r2SCAN gives a Cl<sub>i</sub> center in ferroelectric orthorhombic ZrO<sub>2</sub> a minimum Cl–Zr interatomic distance in charge state -4 of 2.42 Å.